DFT results

[the filling of voids (r2SCAN)] tin(IV) sulfate (Sn(SO4)2) [P2_1/c], element: H: hydrogen atoms accommodated per host formula unit = 2